Computed values

| compound | symmetry | functional | mean bond length between the Al site and its 5 nearest neighbours [Å] |
|---|---|---|---|
| Au<sub>3</sub>AlSbBi | P2<sub>1</sub>/m | PBEsol | 2.606 |